Computed values

DFT-r2SCAN predicts that Al2CaO4 (P21/m) has a hole polaron level above the VBM of 2.30 eV and a hole self-trapping energy of 0.69 eV.